Fe3Ni5 (Pmm2) | GGA-PBE | lattice constant a 2.508 Å | lattice constant b 7.053 Å | lattice constant c 5.071 Å | density 8.533 g/cm³ | mean distance to the nearest neighbour 2.487 Å | shortest distance from Ni to its first shell of neighbours 2.474 Å